wurtzite aluminium nitride (P6$_3$mc, No. 186), (10$\bar{1}$0) surface plane, 16.3 Å slab
functional: MEAM (force field)
surface formation energy: 1.61 J m-2